First-principles data

## Al₃Sc (scandium trialuminide) (Pm3̄m), Cu randomly substituted for Al, c = 12.0/100 per lattice site, or 16% relative to Al sites only
GGA-PBEsol results
r.m.s. atomic displacement √⟨u²⟩ relative to the lattice sites: 0.08 Å
peak principal strain w.r.t. the perfect crystal of equal volume, any cell, error up to 2 percentage points: 0.2 %

## bare (110)-oriented tantalum surface, ordered monolayer of the alkyne C8H6 (R-C≡CH → RCC* + ½ H2, R = phenyl), surface density 3.72 molecules per nm², 2 in each cell
optB88-vdW on rev-vdW-DF2 geometries results
remark: not checked against measurements
monolayer formation energy per molecule from the uncoated substrate and the vapor (negative values favorable): -4.21 eV

## prereaction complex for gas-phase formation of InFI₂ and HF from InF₂I and HI by protonolysis, total electron spin 0
PBE0-D3(BJ)//ωB97X-D3(BJ) results
remark: not checked against measurements
enthalpy at 298 K with respect to the infinitely separated reactants: -40.2 kJ mol⁻¹

## substrate-free HfO₂ film 7 cation layers thick, cut parallel to the (112) plane of the tetragonal P42/nmc crystal, hkl relative to a 3.6 Å × 3.6 Å × 5.2 Å cell, unpassivated
r²SCAN+rVV10 results
remark: not checked against measurements
surface energy per unit area (mean of both faces): 1.97 J m-2
vacuum-level difference ΔE_vac between the two sides (absolute value): 0.00 eV

## fluorinated α-Al₂O₃(0001) with 15.3 F/nm², ligand transfer F* + GaCl3 → Cl* + GaFCl2, which hands Cl to a top Al atom (originally bonded to 3 O and 3 F), 1.37 nm² slab cell
ωB97M-V//r²SCAN+rVV10 results
remark: not checked against measurements; a surface atom is also pulled from its site
reaction energy before product desorption, relative to the separated reactants: 1.52 eV

## anatase TiO₂:H (I41/amd) with H_O on 3.12% of O sites, 1.8×10²¹ cm⁻³, without spin-orbit coupling, periodic arrangement of neutral dopant atoms, undoped bulk r2SCAN cell dimensions
r²SCAN results
remark: the same calculation in HSE06 missed its lab check
cc component of the optical mass tensor for undoped host bands rigidly filled to the same electron density: 13.7 mₑ
optical effective mass normal to c of the undoped host at the same electron density in the rigid-band approximation: 0.760 mₑ

## zircon-type ZrSiO₄, N-P pair (NO–PSi), charge -1, spin 1/2, about C1 symmetry, nucleus: Zr with 8 O at 2.20 to 2.32 Å, with the most spin
DD-PBE0 on HSE06 geometries results
remark: hardly checked against measurements for such a metal; this charge is never the stable one; much of the isotropic part may be the PAW potential's error; the isotropic part is numerically unsure by about 3 MHz; the orbital term is left out, and may be large; the isotropic part lacks core polarization
⁹¹Zr isotropic hyperfine coupling constant: 180 MHz

## (001)-oriented polar orthorhombic Hf₀.₅Zr₀.₅O₂ (space group Pca2_1) between short-circuited oxygen-terminated RuO₂(100) electrodes, 8 cation planes thick, ordered alloy, rutile RuO2 strained to fit the film, abrupt single-domain model, polarization counted from cubic fluorite, with 1 O added for each outermost cation at its top interface, polarized away from the top interface
LDA on r²SCAN+rVV10 geometries results
remark: not checked against measurements; an energy is sensitive to spin; the reference film became distorted at an interface; includes any change in the interface's reconstruction
energy relative to the stoichiometric interface (O₂ reference at 0 K, uncorrected): 0.17 eV per O added

## clean Cu₂O(111) surface, recoil ejection of Cu from the surface, T = 0 K, cell area A = 1.24 nm², outward recoil ⊥ surface, Cu bound to 1 surface O, height −1.23 Å relative to the topmost atom
RPBE on r²SCAN geometries results
remark: not checked against measurements
energy to remove a neutral Cu atom to infinity without relaxation: 2.44 eV

## CH2C(C)C(C)CH2 adsorbed on Al/Ru-terminated RuAl(110)
optB88-vdW//rev-vdW-DF2 results
remark: the same calculation in rev-vdW-DF2 missed its lab check
ΔE_f [CH₄(g)/H₂(g) reference]: 6.60 eV

## splitting of surface-bound Si₂Cl₆ into surface-bound SiCl₂SiCl₃ and Cl on the Co/Si-terminated (100) face of CoSi already carrying 3.4 PF₃ adsorbates per square nanometer, slab cell with a surface area of 1.17 nm²
rev-vdW-DF2 results
remark: this method missed its lab check on clean surfaces' barriers
forward barrier E_a,fwd, referenced to the adsorbed reactant: 0.17 eV
saddle-point energy with respect to the gaseous reactant: -0.88 eV
TS energy shift, covered minus clean surface, gas-referenced: 0.70 eV

## 2H-aluminum nitride, Hf-Mg pair (HfAl–MgAl), charge 0, atom: Mg with 4 N at 1.99 to 2.07 Å, part of the defect
r²SCAN results
net Bader charge on Mg in the ground state: 1.61 e

## Mg substitutional for W at the C11b WSi₂ (211) twin boundary, most energetically favourable site, 1 impurity atom per 0.85 nm²
r²SCAN results
nearest Si neighbour distance from the Mg solute: 2.57 Å
nearest W neighbour distance from the Mg solute: 2.94 Å
Q_Bader(Mg solute): 1.62 e
magnesium solute atomic volume from Voronoi analysis: 16.1 Å3

## gas-phase dissociative electron attachment e⁻ + La(OEt)3 → La(OEt)2⁻ + OEt
ωB97M-V//ωB97X-D3(BJ) results
remark: not checked against measurements; a structure keeps a stray imaginary mode
thermodynamic threshold energy at 0 K: 4.00 eV

## cubic gallium arsenide, As-Te pair (AsGa–TeAs), charge 0, spin 1/2, about C3v symmetry, nucleus: As with 4 Ga at 2.44 to 2.45 Å, 5.53 Å from the atom with the most spin, mean of 3 alike
r²SCAN on HSE06 geometries results
remark: the isotropic part lacks core polarization; in a test radical the isotropic part was over 25% off the all-electron value
⁷⁵As isotropic hyperfine coupling constant a_iso: 52.9 MHz
axial hyperfine interaction parameter b for ⁷⁵As (where A∥ = a + 2b): 3.83 MHz

## fully hydrogen-passivated diamond(111) surface, one H on every top C, Hf atom (in Cl3Hf; bonded to 3 Cl, and to C of the surface) of the adsorbed product of the step C-H* + HfCl4 → C-HfCl3* + HCl, surface coverage 1.14 nm⁻²
HSE06 ΔSCF on r²SCAN+rVV10 geometries results
remark: its lab check passed, but had no case like this; its calibration, in a metal, may not carry over; the product may have lower forms; less sure, as electrons probably drifted into a level that the hole pulls down; less sure for a transition metal in a compound
E_B(Hf 4f7/2) (adsorbate-free surface E_vac = 0, calibrated to one experimental line): 21.55 eV

## wurtzite zinc oxide (P6₃mc), Cu-S pair (CuZn–SO), +1 charge state, spin-1, near-Cs symmetry
PBEsol on HSE06 geometries results
remark: another electronic state than HSE06's
summed spin population Σρ(Cu): 0.70 electrons
summed spin population Σρ(O): 0.83 electrons
summed spin population Σρ(S): 0.31 electrons
summed spin population Σρ(Zn): 0.17 electrons

## GaSb (F-43m) with 6.25% of the Ga atoms replaced by C (1.1×10²¹ cm⁻³), ordered doping with neutral centers, lattice parameters constrained to undoped r2SCAN+rVV10 values, excluding spin-orbit coupling
TASK on r²SCAN geometries results
remark: not checked against measurements
calculated host E_g without dopants: 0.889 eV

## wurtzite gallium nitride (P6₃mc), Au replacing Ga (AuGa), charge 0, spin 1, about Cs symmetry, nucleus: Ga with 4 N at 1.93 to 1.95 Å, 3.32 Å from the atom with the most spin, mean of 2 alike
PBEsol on HSE06 geometries results
remark: the ground state is unsure
spin density integrated over the atom's Voronoi cell: 0.002 electrons

## N vacancy–O complex in the interface region of SiO₂ on Si₃N₄, depth in a-SiO₂ = 1.1 Å, relative to interface 1
HISS results
remark: one site in one model; the same calculation in HSE06 missed its lab check
+1/0 trap level above the valence band edge of amorphous Si₃N₄: 2.93 eV
0/-1 trap level above the valence band edge of amorphous Si₃N₄: 3.42 eV

## decomposition of adsorbed Zn(C₂H₅)₂ to adsorbed Zn(C₂H₅) and adsorbed C₂H₅ on the Pt(111) surface
RPBE//rev-vdW-DF2 results
remark: this method puts whole depositions too far uphill
energy change of the surface reaction, each species adsorbed on its own: -1.36 eV

## β-gallium oxide, interstitial C (Cᵢ), 1×10²⁰ cm⁻³ of defects in the +4 charge state, neglecting phonon-carrier scattering
r²SCAN + T-matrix and Boltzmann transport results
remark: this method missed its lab check on dopants that give free carriers; the defect's scattering is probably a little low
mean phonon relaxation rate due to defect scattering at 1.5 THz: 110 ns⁻¹
mean phonon relaxation rate due to defect scattering at 2 THz: 110 ns⁻¹
mean phonon relaxation rate due to defect scattering at 3 THz: 260 ns⁻¹
mean phonon relaxation rate due to defect scattering at 4 THz: 200 ns⁻¹
mean phonon relaxation rate due to defect scattering at 6 THz: 210 ns⁻¹

## amorphous In-Zn oxide (In:Zn = 5:1), O atom (neighbours In at 2.10 Å (which has 5 O), In at 2.17 Å (6 O), In at 2.24 Å (6 O), In at 2.26 Å (6 O)), defect-free, quenched sample 4, 1 eV broadening, energy scale calibrated to ZnO's measured peak
LAK with a full core hole on r²SCAN geometries results
remark: not checked against measurements; a learned potential made the glass
O K-edge XAS peak cross-section (1st of 4 peaks): 1.10 Mb
cross section at the 2nd of 4 maxima in the O K-edge NEXAFS: 0.58 Mb
O K-edge XANES peak cross-section (peak 3 of 4): 0.89 Mb
O K-edge XAS peak cross-section (peak 4 of 4): 0.47 Mb

## bare (111)-oriented aluminum surface, ordered monolayer of C6H6O (R-OH → RO* + ½ H2, R = phenyl)
optB88-vdW on rev-vdW-DF2 geometries results
remark: this kind of calculation missed its lab check
SAM packing density with the lowest energy per adsorbate (3.63 vs 4.15 vs 4.84): 4.84 molecules/nm²

## one Nb atom on a free-standing 1H-WSe₂ sheet with an O impurity on one Se site of the upper surface
rev-vdW-DF2 on r²SCAN+rVV10 geometries results
remark: the same calculation in r2SCAN+rVV10 missed its lab check; at its deepest site the atom has taken the place of one W, which it pushed off; a lower state that displaces an atom of the sheet isn't counted
E_sheet + E_free atom − E_sheet+atom at the most stable site: 3.53 eV
most favorable site energy, adatom on the perfect sheet as reference: -1.55 eV

## slab of hexagonal wurtzite Zn₀.₆₇Mg₀.₃₃O(0001) in contact on both sides with the Mo-terminated surface of short-circuited MoN(0001) electrodes, 8 cation layers, ordered alloy with the minority cation in zigzag chains, NiAs-structure MoN electrodes strained to the film's in-plane lattice, single domain
r²SCAN+rVV10 results
remark: the same calculation in HSE06 missed its lab check; an interface reacted; carriers spilled into the film in r2SCAN+rVV10, so barriers and fields reflect a pinned band edge, not the interface
n-type Schottky barrier with polarisation pointing away from the interface: -0.43 eV
Schottky barrier for electrons Φ_Bn (P toward the contact): -0.82 eV
depth of the valence-band maximum below the electrode Fermi level (P away from the interface): 2.58 eV
p-type Schottky barrier with polarisation pointing towards the interface: 2.97 eV

## fcc Ir(111) / one sheet of h-BN / fcc Ir(111) junction, listed from the bottom up, matched at 13:16:13 surface cells, strained by up to 1.2%, each crystal's close-packed rows turned from the last one's by 14° then 14°, the two leads twinned, taking the sheet's zigzag rows
vdW-DF-cx results
remark: the same calculation in r2SCAN missed its lab check; an idealized interface
work of adhesion (between the lower Ir and the h-BN): 0.57 J/m²

## Ir(Me-amd)(CO)₂(g) + O(g) → Ir(CH₃NC(CH₂)NCH₃)(CO)₂(g) + OH(g), Me-amd: N,N'-dimethylacetamidinate
ωB97X-D3(BJ) results
reaction entropy change ΔS at 298 K and a pressure of 1 bar: 20.3 J/(mol K)
ΔZPE_rxn: -13.4 kJ mol⁻¹

## H₂* + I* → HI* + H* over Mo(321) at an I precoverage of 6.3 per nm², slab cell with a surface area of 1.11 nm²
harmonic transition-state theory on r²SCAN+rVV10//rev-vdW-DF2 results
remark: the same calculation in rev-vdW-DF2 missed its lab check on clean surfaces' barriers; an adsorbed state may be short-lived; only an estimate, as no saddle converged
log10 of the forward reaction rate per site in s⁻¹ at unit coverages and 200 °C: -6.7
log10 of the forward reaction rate per site in s⁻¹ at unit coverages and 300 °C: -4.0
log10 of the forward reaction rate per site in s⁻¹ at unit coverages and 400 °C: -2.1
log₁₀(k_−1/s⁻¹), reverse step, per site with θ = 1 for each reacting adsorbate, T = 300 °C: 4.6

## amorphous indium gallium zinc oxide with an atomic ratio of In:Ga:Zn = 2:1:1, In atom (bonded to 5 O; 3.22 Å from the defect) at an O vacancy holding one H (charge -1; as H on metal; the missing O was bonded to 1 In, 2 Ga and 1 Zn; nearest metals Ga at 1.6 Å, Ga at 1.6 Å, Zn at 2.1 Å, In at 2.1 Å and In at 3.7 Å)
LAK on r²SCAN geometries results
remark: such values missed their lab check, which had only other elements; a learned potential made the glass; it may ionize in a larger cell; metals trap two of the electrons, and in HSE06 such forms are almost never as stable as charge +1
C_Q(¹¹⁵In): -157 MHz

## α-cristobalite SiO₂(101) with a single-silanol density of 4.9 nm⁻², band of the Hf-N stretch of N bonded to two C and Hf (mixed with the skeletal bend at N bonded to two C and Hf; symmetric N-C stretch of CH3 bonded to N; one mode per cell) at the reacting site before the step O-Hf(C5H5)(NMe2)(OH)* + H2O → O-Hf(C5H5)(OH)2* + HNMe2 (earlier: HfCp(NMe2)3 binds at O-H and loses NMe2 as HNMe2, then H2O replaces the grafted group's NMe2 with OH, releasing HNMe2), 1.6 nm² per periodic cell
r²SCAN+rVV10 results
mean bond length ⟨r⟩ of the stretching bonds: 2.039 Å
axial component of the bond's Cartesian interatomic force constant: 17.0 eV/Å²
relative weight of the specified vibration in the band: 38 %

## zinc-blende InP (F-43m), P on In's site next to P on In's site, charge +2, atom: P with 4 P at 2.22 to 2.67 Å, part of the defect
HSE06 ΔSCF on r²SCAN geometries results
remark: such values missed their lab check, which had only other elements; one k-point can split like atoms by about 0.3 eV
change in phosphorus 2p binding energy from its perfect-crystal value: 2.35 eV